Calculated properties

| Crystal | Symmetry | System | Theory | Result |
|---|---|---|---|---|
| Zn2SnO4 | P4122 | H interstitial, at the chemical potential limit most favorable to the defect | r²SCAN with HSE06 band edges | formation energy at the VBM for charge state +1 -1.67 eV; formation energy at the VBM for charge state 0 1.56 eV |
| tetragonal PdBi2 | - | - | r²SCAN+rVV10 | first-neighbor distance r(Pd–Bi) 2.96 Å |
| La2Ni2O5 | C2/c | - | r²SCAN+U | magnetic moment per atom 0.00 Bohr magnetons per atom |
| M-YTaO4 | C2/c | (11-1) surface, ending in O over Y, from the bulk band edges | DFT-r2SCAN | E_vac − E_VBM 5.74 eV |
| SrNi | R-3m | - | r²SCAN+rVV10 | magnetic moment per atom 0.00 Bohr magnetons per atom |
| Hf3Ge | P42/n | neutral Hf vacancy, site 8g at 0.11 0.22 0.03, Hf-rich | DFT-r2SCAN | E_f 2.78 eV |
| CaSiTeO6 | P312 | (11-22) slab, top layer O, then O, from the bulk band edges | DFT-r2SCAN | E_vac − E_VBM 8.08 eV |
| Zr2Cr3Mn | C2/m | (20-1) slab, top layer Zr, then Cr and, on the other side, top layer Cr2Mn, then Zr | DFT-r2SCAN | mean surface excess energy per unit area 2.03 J m-2; azimuthally averaged mean surface stress (tensile > 0) 0.0 N/m |
| Ba3Ti3O8 | P-1 | neutral vacant Ba site, Wyckoff position 2i (0.34, 0.33, 0.67), Ba-rich limit | r²SCAN+U | change in total magnetization 2 μ_B |
| IrSb2 | P21/c | (100) surface, ending in Sb over Ir, from the bulk band edges | DFT-r2SCAN | E_vac − E_VBM 4.76 eV |
| C28H26Mn2N4O10 | P-1 | (011) surface, ending in H (out of CH) over 2 H (out of C3H3O), 2 H, half a plane of C, C3HO (out of C3H3O), H, C (out of CH) and CHNO, from the bulk band edges | DFT-HSE06 | E_vac − E_VBM 5.15 eV |
| WMoSe4 | P-6m2 | Re on W's site | r²SCAN+rVV10 with HSE06 band edges | full width at half maximum of the emission band at 300 K for hole capture at charge 0 0.24 eV |